Cs2AgSbI6 (P4/mmm), -2.25% [110] uniaxial strain, lateral dimensions fixed
functional: PBE+D3
energy relative to the unstrained structure: 2.621 meV per atom
uniaxial stress (+ tensile, − compressive): -0.863 GPa

MgCd2SeTe2 (P3m1), -2.4% uniaxial strain along [1-100], other dimensions held
functional: BLYP
energy relative to the unstrained structure: 3.711 meV per atom
uniaxial stress (+ tensile, − compressive): -1.377 GPa

Mg3ZnO4 (R-3m), +1% uniaxial strain along [11-20]
functional: rigid-ion Morse (force field)
energy relative to the unstrained structure: 0.753 meV per atom
uniaxial stress (+ tensile, − compressive): 2.548 GPa

GeCSi10 (Cm), +2.25% shear strain between [010] and [001]
functional: DFT (PBE)
energy relative to the unstrained structure: 1.511 meV per atom
stress in shear: 1.137 GPa